With PET-OMat-S (machine-learned potential), we obtain for the (10-11) surface of CoPt2O6 in P-31m (12.0 Å film) a surface energy of 0.95 J/m2. With HISS, we obtain for the (10-10) surface of Ti2CoGa3 in P63/mmc (8.7 Å film) a net magnetic moment of 0.65 μB/atom. Calculations on Nb_Ta⁰ (14-fold site) in Ta3NbMo2 in P4/mmm (24-atom cell) with GGA-PBEsol yield a density of states within about 0.4 eV of the Fermi level of 0.971 states/eV per atom. Calculations on K substituting for Rb in RbCuC2 in P42/mmc (1 in 8) with r2SCAN+D4 yield a substitution energy of 0.02 eV. Calculations on Be_Mg (6-fold site) in Mg2PdO4 in Imma (1 in 16) with r2SCAN+D3(BJ) yield a substitution energy of 1.50 eV. With HSE, we obtain for Hg_Al in beta-Mn-type Mo3Al2C (1 in 8) a substitution energy of 1.04 eV. Calculations on Hg4ZnSe4Te in Imm2 with PBEsol+D3(BJ) (remark: doubtful: it includes the strain energy of another functional's geometry) yield a formation energy of -0.17 eV/atom. Calculations on a neutral Zn-on-Mg antisite in MgZn3SeTe3 in Pmm2 (32-atom cell, from the pure elements) with r²SCAN yield a formation energy of 1.14 eV. With r²SCAN, we obtain for Zn2OSe in I-42d a hole mass (harmonic mean over directions) of 0.414 m_e. With r²SCAN, we obtain for Nb_Ta in HfTaC2 in R-3m (1 in 7) a lattice constant a of 3.208 Å, a lattice constant c of 15.79 Å, a mean distance from the doped site to its 6 nearest neighbours of 2.259 Å and a change in volume per atom of 0.088 %. With r²SCAN, we obtain for the (001) surface of Sr8Ag in I4/mmm (6.6 Å film) a mean distance to the nearest neighbour of 3.740 Å, a distance between the film's outermost nuclei of 5.349 Å and a shortest distance between two atoms of 2.782 Å. Calculations on Vac_Ga⁰ (5-fold site) in Y2Pt4InGa3 in P-4m2 (30-atom cell, from the pure elements) with MACE-MPA-0 (machine-learned potential) yield a formation energy of 2.00 eV. With r²SCAN, we obtain for the (010) surface of Ca2AgCu2 in C2/c (8.4 Å film) a surface energy of 0.84 J/m2. Calculations on LaRhPdP2 in P4/nmm with PET-OMAD-S (machine-learned potential) (remark: without LO-TO splitting) yield a highest zone-center phonon frequency of 339 cm-1. Calculations on a neutral I-on-Br antisite in Sr2H2BrI in P4mm (24-atom cell, from the pure elements) with r2SCAN+rVV10 (remark: doubtful: it includes the strain energy of another functional's geometry) yield a formation energy of 0.68 eV. With HSE, we obtain for Vac_Cd⁰ (site 2 of 2) in MgCd2Zn3O6 in Pm (24-atom cell, from the pure elements) (remark: doubtful: it includes the strain energy of another functional's geometry) a formation energy of 5.27 eV. With r2SCAN+SOC, we obtain for the (1 0 0) surface of Sc5SbSe5 in C2/m (5.8 Å film) an ionization energy of 3.75 eV. With GAM, we obtain for the (1 1 0) surface of Fe3Co2Ni3 in P4mm (6.9 Å film) a net magnetic moment of 1.79 μB/atom. With rev-vdW-DF2, we obtain for Hf2GaAl3 in R-3m a density of states within about 0.4 eV of the Fermi level of 0.360 states/eV per atom. Calculations on the (11-20) surface of Ag4Al3 in R-3m (7.2 Å film) with LDA yield a density of states within about 0.2 eV of the Fermi level of 0.323 states/eV per atom. Calculations on C substituting for B (10-fold site) in Mo5B3 in Fmmm (1 in 12) with GGA-PBEsol yield a density of states within about 0.4 eV of the Fermi level of 0.528 states/eV per atom. Calculations on the (10-10) surface of Y4Zn3Al in R-3m (5.8 Å film) with GGA-PBEsol yield a work function of 3.26 eV. With PET-OMat-S+D3(BJ) (machine-learned potential), we obtain for Mg2TiGeN4 in Pmn21 an elastic Debye temperature of 603.2 K. With r²SCAN, we obtain for a sheet of FeTa2S6 in C2/m (2 layers) a density of states within about 0.2 eV of the Fermi level of 0.160 states/eV per atom, a spin polarisation near the Fermi level of -16.01 % and a largest spin moment on one atom of 2.488 μB.